DFT results

Calculations on Pd6AgAl2 (space group Fmmm, #69) with vdW-DF2 (remark: doubtful: it includes the strain energy of another functional's geometry) yield a formation energy per atom of -0.4 eV per atom.
Calculations on ScRhInAl4 (space group P4/mmm, #123) with DFT (r2SCAN) yield a formation energy per atom of -0.6 eV per atom.
Calculations on FePd7 (space group I4/mmm) with hybrid DFT (HSE06) yield a formation energy per atom of -0.2 eV per atom.
Calculations on Ge2SeTe (space group Pmn2_1, #31) with rev-vdW-DF2 yield a formation energy per atom of -0.1 eV per atom.
With DFT-LDA, we obtain for NbMoSe4 (space group Cmm2, #35) (remark: doubtful: it includes the strain energy of another functional's geometry) a formation energy per atom of -0.8 eV per atom.
Calculations on InPTe (space group C2/m) with DFT-LDA (remark: doubtful: it includes the strain energy of another functional's geometry) yield a formation energy per atom of 0.0 eV per atom.
With PET-OMAD-S (machine-learned potential), we obtain for Pd4Al3Ga3 (space group Pm) (Pm order with 61% unlike pairs) a formation energy per atom of -0.7 eV per atom.
Calculations on Ca4PSe2Cl (space group I4/mmm) with MACE-MPA-0 (machine-learned potential) yield a formation energy per atom of -1.9 eV per atom.
Calculations on Ir2AuCu21 (space group P2/m, #10) with hybrid DFT (HSE06) yield a formation energy per atom of 0.1 eV per atom.
With DFT (PBEsol), we obtain for Cd3Zn3S2Se4 (space group P3m1, #156) a formation energy per atom of -0.6 eV per atom.
Calculations on HfAuAg (space group I4mm) with DFT (r2SCAN) yield a formation energy per atom of -0.3 eV per atom.
With DFT-LDA, we obtain for ScAsS2 (space group C2/c, #15) (remark: doubtful: it includes the strain energy of another functional's geometry) a formation energy per atom of -1.1 eV per atom.